Formula & Space group & Method & Bulk modulus [GPa] \\
\hline
Al3NPAs & P3m1 & PBEsol & 93 \\
sodium tantalum niobium oxide Na$_{4}$Ta$_{3}$NbO$_{12}$ & Im$\bar{3}$m & PBEsol & 203 \\